{"compound": "trigonal Pb1 S1 Se2 Sn2", "space_group": "No. 164", "system": "neutral vacancy on the Sn sublattice, supercell of 24 atoms", "method": "DFT (PBEsol)", "mean outward shift of the defect site's first shell of neighbours [Å]": 0.140, "largest shift of a host atom [Å]": 0.279}
{"compound": "triclinic Se7 Te5", "space_group": "No. 1", "system": "neutral vacancy on the Se sublattice (site 5 of 7), supercell of 36 atoms", "method": "DFT (PBEsol)", "mean outward shift of the defect site's first shell of neighbours [Å]": -0.192, "largest shift of a host atom [Å]": 0.449}
{"compound": "hexagonal Al1 O6 Sc1 Y2", "space_group": "No. 187", "system": "neutral vacancy on the O sublattice (next to 3 Sc), supercell of 30 atoms", "method": "DFT (PBEsol)", "mean outward shift of the defect site's first shell of neighbours [Å]": 0.016, "largest shift of a host atom [Å]": 0.032}
{"compound": "trigonal Nb1 S2 Se2 W1", "space_group": "No. 156", "system": "neutral vacancy on the W sublattice, supercell of 24 atoms", "method": "PBE+D3(BJ)", "mean outward shift of the defect site's first shell of neighbours [Å]": 0.013, "largest shift of a host atom [Å]": 0.139}
{"compound": "rhombohedral Mg1 O3 Zn2", "space_group": "No. 146", "system": "neutral vacancy on the O sublattice (site 1 of 4), supercell of 24 atoms", "method": "DFT (PBEsol)", "mean outward shift of the defect site's first shell of neighbours [Å]": -0.211, "largest shift of a host atom [Å]": 0.278}
{"compound": "PbFCl-type BaFI", "system": "neutral vacancy on the F sublattice, supercell of 24 atoms", "method": "DFT (PBEsol)", "mean outward shift of the defect site's first shell of neighbours [Å]": 0.052, "largest shift of a host atom [Å]": 0.053}
{"compound": "MgNi4O5", "space_group": "R-3m", "system": "neutral O vacancy (site 2 of 3), 40-atom cell", "method": "DFT (PBEsol)", "mean outward shift of the defect site's first shell of neighbours [Å]": -0.097, "largest shift of a host atom [Å]": 0.103}
{"compound": "monoclinic Al1 As2 Ga4 P3", "space_group": "No. 8", "system": "neutral vacancy on the P sublattice (next to 2 Al and 2 Ga), supercell of 30 atoms", "method": "DFT (PBE)", "mean outward shift of the defect site's first shell of neighbours [Å]": -0.162, "largest shift of a host atom [Å]": 0.416}